Calculated properties

Calculations on a 6L WSe2 stack with AbA BcB AbA CaC AbA BcB stacking (site letters run upward through the stack, cations lowercase and anions uppercase) with rev-vdW-DF2 with spin-orbit coupling (remark: not checked against measurements) yield a mean electrostatic potential at the atomic positions in layer 2 referenced to that in layer 1 (bottom layer counted first) of -40.4 mV, a mean electrostatic potential at the atomic positions in layer 3 referenced to that in layer 2 (bottom layer counted first) of 51.1 mV, a mean electrostatic potential at the atomic positions in layer 4 referenced to that in layer 3 (bottom layer counted first) of 51.6 mV, a mean electrostatic potential at the atomic positions in layer 5 referenced to that in layer 4 (bottom layer counted first) of -51.8 mV and a mean electrostatic potential at the atomic positions in layer 6 referenced to that in layer 5 (bottom layer counted first) of -61.5 mV.
Calculations on splitting of Ir(CH2CHCH2)(CO)3* into Ir(CO)3* and CH2CHCH2* on the (211) face of iridium with preadsorbed hydrogen at 5.5 × 10¹⁴ cm⁻² (A = 1.82 nm²) with r2SCAN+rVV10//rev-vdW-DF2 (remark: the same calculation in rev-vdW-DF2 missed its lab check on clean surfaces' barriers; the barrier may be far too high, as the path may not begin at the reactant's lowest pose) yield an apparent activation energy relative to the gas-phase reactant of -3.34 eV and an ETS(covered) − ETS(clean), both relative to the gas phase of 1.05 eV.
With rev-vdW-DF2, we obtain for SiHCl3 coadsorbed with a pre-existing C6H6 adlayer (1.7 per nm²) on Si-terminated C54-TiSi2(111) (A = 1.82 nm²) (remark: an adsorbed state may be short-lived) a longest Cl–Si bond in the adsorbed species of 2.06 Å and a Si–H bond length in the adsorbate of 1.48 Å.
With r2SCAN, we obtain for the 11 O atoms (those within 4 Å of the defect) at an O vacancy (charge 0; the missing O was bonded to 2 Ga and 1 Zn; nearest metals Ga at 1.7 Å, Zn at 1.9 Å, Ga at 2.9 Å, Ga at 3.0 Å and Ga at 3.6 Å) in amorphous Ga-Zn-O with Ga:Zn = 1:1 (remark: not checked against measurements; a learned potential made the glass; includes a lasting rearrangement of the glass) a mean O 1s ΔBE (initial state, same atoms, defective minus defect-free) of 0.11 eV.
With r2SCAN+rVV10, we obtain for a bilayer of WSiGeN4 (N-Ge-N-W-N-Si-N from the bottom) on WSi2N4 in AbBcBbA CaAbAaC stacking (sites labeled bottom to top, uppercase for anions and lowercase for cations, strained to the same lattice parameter) (remark: not checked against measurements) a vacuum-aligned VBM at Γ (upper-side vacuum) of -4.665 eV, a share of the VBM partial charge density in layer 1 from the bottom of 98 %, a share of the VBM partial charge density in layer 2 from the bottom of 2 %, a CB edge position (K point) vs. top vacuum level of -3.102 eV, a projected weight of the lowest-energy conduction band state on layer 1 from the bottom of 0.00 % and a projected weight of the lowest-energy conduction band state on layer 2 from the bottom of 100 %.
With r2SCAN, we obtain for Fe at an interstitial site in ferroelectric LiTaO3 (remark: the guest may have taken a host atom's site) a nearest-neighbour distance dNN of Fe (neighbour: O), charge +5 of 1.83 Å, a nearest-neighbour distance dNN of Fe (neighbour: O), charge +3 of 1.95 Å, a nearest-neighbour distance dNN of Fe (neighbour: O), charge +2 of 2.04 Å and a nearest-neighbour distance dNN of Fe (neighbour: O), charge +1 of 2.03 Å.
Calculations on P incorporated on the O sublattice in cubic SrTiO3 [Pm-3m] with r2SCAN yield a nearest-neighbour distance dNN of P (neighbour: O), charge +7 of 1.53 Å and a displacement of P from the lattice site in charge state +7 of 1.07 Å.
Calculations on Sb migration by the interstitial mechanism in Ti2AlN [P63/mmc] with r2SCAN (remark: not checked against measurements) yield a migration barrier within the (001) plane of 1.37 eV, an upper-bound activation energy for migration in three dimensions of 9.60 eV, a dissolution energy of Sb at the rate-limiting saddle point (reference: bulk antimony) of 3.58 eV, a relative energy of the true interstitial configuration, referenced to the most stable configuration with the atom on a host site of 1.32 eV and a diffusion barrier between interstitial sites, excluding paths that rest on a host atom's site of 11.53 eV.
With r2SCAN with HSE06 band edges + a polaron self-interaction correction, we obtain for Cd incorporated on the Hf sublattice in ordered Hf0.5Zr0.5O2 [Cmmm] a ZPL (e⁻ capture at q = -1) of 4.44 eV, a reorganisation energy λ for electron capture by a centre of charge -1 of 1.36 eV, a ⟨ħω⟩ (e⁻ capture, initial q = -1) of 49 meV, a lower-bound estimate of the Huang–Rhys parameter S for electron trapping in charge state -1 of 27.4, a classical nonradiative multiphonon (NMP) barrier for electron capture in charge state -1 of 1.76 eV and an emission linewidth at room temperature for electron capture by the -1 charge state of 0.71 eV.
With r2SCAN on r2SCAN+rVV10 geometries, we obtain for the reaction B-N + H2S → B-SH + H-N of one molecule with one B-N bond in sp²-bonded amorphous phase of BN (at a typical 1.51 Å bond making B–N–B angles of 102° and 125°, target B bonded to 3 N, leaving N to 3 B) (remark: not checked against measurements; the glass is a bond-switching model) an energy of the unreacted molecule adjacent to the bond vs. the isolated molecule and guest-free glass of 0.28 eV.
With HSE06, we obtain for N at an interstitial site in orthorhombic perovskite PbZrO3 [Pbam] (remark: a lower state may be missing; the host's gap is unsure; the guest may have taken a host atom's site; this method missed its lab check) a (−/3−) charge transition level above the VBM of 2.49 eV and a (−/3−) charge transition level below the CBM of 1.43 eV.
Calculations on grain-boundary Fe in fcc Cu, S11 (113)[1-10] symmetric tilt boundary (1 solute atom per 0.85 nm²) with PBEsol (remark: only its sign in r2SCAN was checked against measurements) yield a Rice-Wang ΔW_sep per solute, most favorable free-surface site on either side of the fracture (< 0 embrittling) of -0.10 eV.
Calculations on a Si vacancy with N in place of C beside it near the interface of nitrided SiO2 on the polar faces of 4H-SiC (d = 3.2 Å into 4H-SiC, interface 1, 4H-SiC (0001) (Si face)/nitrided SiO2) with HSE06 (remark: one site in one model; a broken-symmetry spin state) yield a M_tot (spin) for charge state 0 of 1 μB and a maximum Hirshfeld spin moment on a single atom (C), charge state 0 of 0.60 μB.
Calculations on monoclinic P21/c Hf0.5Zr0.5O2 with 3.12% cation-site Zn doping and 1.56% of O sites vacant for charge compensation (coherent with the (111) plane of the polar phase at +2% biaxial strain, in its own most stable orientation, one SQS supercell (Zr16Hf15ZnO63)) with r2SCAN (remark: not checked against measurements) yield a smallest of the three pseudocubic lattice parameters of 4.974 Å, an intermediate pseudocubic lattice parameter of 5.134 Å and a longest pseudocubic lattice constant of 5.328 Å.
With PBEsol at r2SCAN's lattice, we obtain for a defect pair of O incorporated on the C sublattice and O incorporated on the C sublattice in 3C-SiC [F-43m] (3C polytype, charge state +2, point group Cs) an average O–Si bond length (3 bonds) for the defect O atom closer to its nearest Si of 1.814 Å and a ⟨d(O–Si)⟩ (3 neighbors, defect O with the larger minimum O–Si distance) of 1.868 Å.
With harmonic transition-state theory on r2SCAN+rVV10//rev-vdW-DF2, we obtain for the reaction Al(C2H5)2I* → Al(C2H5)I* + C2H5* on Al-terminated D023-ZrAl3(110) (remark: the same calculation in rev-vdW-DF2 missed its lab check on barriers; no saddle, as the path falls straight to the products; a reactant or product has no intact minimum; further bonds break past the saddle) a log10(k_rev/s⁻¹) at 300 °C, per site at unit coverages of 10.7.
With r2SCAN, we obtain for a freestanding 1.12 nm (111) film of cubic RuAl [Pm-3m] (conduction along [10-1] at 300 K, ordered array of 6.5 fluorine adatoms per nm² on the upper face of 13 atomic layers ending in aluminum on both sides) (remark: not checked against measurements) a ballistic electrical conductance per unit width with a rigid -0.2 eV shift of the Fermi level of 12.2 G₀/nm, a ballistic electrical conductance per unit width with a rigid -0.1 eV shift of the Fermi level of 11.7 G₀/nm, a ballistic electrical conductance per unit width with a rigid +0.1 eV shift of the Fermi level of 9.46 G₀/nm and a ballistic electrical conductance per unit width with a rigid +0.2 eV shift of the Fermi level of 8.72 G₀/nm.
With HSE06 on r2SCAN geometries, we obtain for a Zn atom (bonded to 4 O; 3.42 Å from the defect) at interstitial H (charge -1; as H on metal; nearest metals Zn at 1.7 Å, In at 1.9 Å, In at 2.8 Å, Zn at 2.8 Å and Zn at 2.9 Å) in amorphous In-Zn-O with In:Zn = 1:5 (remark: such values missed their lab check; a learned potential made the glass; usually not the lowest form at this charge) a C_Q(⁶⁷Zn) of -26.4 MHz.
With r2SCAN+rVV10, we obtain for one Ar atom in amorphous phase of AlN (at one cell's bottleneck, in a ring of 6 Al and 6 N atoms, centred 1.68 Å from the nearest atom of the undisturbed glass, closest contact Ar to N 2.36 Å, at the transition state) (remark: a learned potential made the glass; bonds of the glass change; a lower path may be missing) a harmonic wavenumber ν̃ of the highest-frequency guest mode in a rigid glass matrix of 370 1/cm and a 2nd highest harmonic frequency of the guest (host atoms fixed) of 280 1/cm.
With optB88-vdW//rev-vdW-DF2, we obtain for the reaction O2* → 2 O* on Ru(10-15) precovered with 2.4 Me-amd per nm² (1.69 nm² cell, Me-amd: N,N'-dimethylacetamidinate) (remark: not checked against measurements; an adsorbed state may be short-lived; it may split as it lands) a reaction energy with each species adsorbed separately of -3.55 eV.
Calculations on the (11 -1 1) facet of cubic Pt [Fm-3m] (unreconstructed (100) vicinal) with PBEsol (remark: not checked against measurements) yield a WF of 5.77 eV.
With r2SCAN ΔSCF on r2SCAN+rVV10 geometries, we obtain for a Si atom (in H5Si2; bonded to 2 H and Si, and to O of the surface) of reacted Si2H6 (split into H5Si2 (on O) and H (on Ga)) on clean β-Ga2O3(010) surface (0.73 nm⁻² coverage) (remark: not checked against measurements; the surface is metastable, as it has a lower form; other products may be lower) a Si 2p3/2 BE shift (reference: Si attached to Si and 3 H in Si2H6 vapor) of 0.56 eV, an initial-state Si 2p3/2 binding energy shift with respect to Si bound to 3 H and another Si in gaseous Si2H6 of 1.85 eV and a relaxation contribution to the Si 2p3/2 chemical shift, referenced to silicon bonded to 3 H and one Si in the free Si2H6 molecule of -1.29 eV.
Calculations on Rh on Ti's site in TiTaN2 [I41/amd] (an ordered alloy) with r2SCAN yield a Rh Bader charge of 0.03 e, a Rh magnetic moment of 0 μB, a defect relaxation volume of 6.1 Å³ and a minimum Rh-N distance of 1.93 Å.
With HSE06 ΔSCF on r2SCAN+rVV10 geometries, we obtain for an F atom (bonded to 5 Mg of the surface) of reacted hexafluorobutadiene (split into C4F5 (on Mg and O) and F (on Mg)) on MgO(100) (clean surface) (0.71 nm⁻² coverage) (remark: its lab check passed, but had no case like this; other products may be lower) a F 1s core ionization energy (relative to the vacuum level of the surface with no adsorbate, calibrated using one experimental peak) of 690.10 eV.